Calculated properties

[r²SCAN+D4] GaAlTe2Se (Cmc21) (remark: doubtful: it includes the strain energy of another functional's geometry): energy of mixing from GaAlSe3 and GaAlTe3 in the Cmc21 structure = 11.35 meV/atom
[r²SCAN+D4] ordered GaAlTe₀.₅Se₂.₅ (Cm) (remark: doubtful: it includes the strain energy of another functional's geometry): energy of mixing from GaAlSe3 and GaAlTe3 in the Cmc21 structure = 23.35 meV/atom